| formula | space group | system | functional | result |
|---|---|---|---|---|
| Li₂RhF₇ | Cccm, no. 66 | species: F2 | DFT-PBE | reaction energy for F₂ evolution 1.56 eV per molecule; relative mass loss Δm/m_0 for the first F₂ release step 7.6 % |
| LiNbN2 | Pnma | - | the RPA on the volume (on PBEsol's orbitals) | volume in the random-phase approximation 11.77 Å3/atom |
| KAg₃Cu₂S₃ | P6₃/mcm, no. 193 | - | r²SCAN+rVV10 | ΔE_f -0.4 eV/atom |
| BaCaPb | Pnma, no. 62 | - | DFT-r2SCAN | volumetric mass density 5.47 g cm⁻³; E_hull (compound itself excluded from the hull) -54 meV atom⁻¹; cohesive energy E_c 3.10 eV/atom |
| CaIr₄Be₂Zn₂ | I4/mmm, no. 139 | - | DFT-r2SCAN | volumetric mass density 12.16 g cm⁻³; cohesive energy E_c 4.88 eV/atom; density of states at the Fermi level 0.767 per eV per atom |
| ThRu₂Ge₂ | I4/mmm, no. 139 | - | DFT-r2SCAN | mean atomic volume 18 Å3/atom |
| Fe₃SiO₅ | C2/m, no. 12 | - | r²SCAN+U | theoretical band gap E_g 1.0 eV |
| BiNiReO₆ | P2₁, no. 4 | - | DFT-r2SCAN | magnetic moment 0.0 μB/atom |